DFT (r2SCAN) gives the (201) face of NaAg(NO3)F (P212121) a surface energy γ of 0.2 J m-2. DFT (r2SCAN) gives Al2SnO5 (P2/m) a cell volume per atom of 11 Å^3/atom. DFT (r2SCAN) predicts that Sr2Ge3 (P41212) has a cell volume per atom of 29 Å^3/atom. In experiments on Tm2S3 (phase not stated), the density is 6.27 g/cm³ (pycnometry). DFT (r2SCAN) gives Tm2S3 (Ia-3) a mass density of 5.92 g/cc and an E_compound − E_competing phases of -51 meV/atom.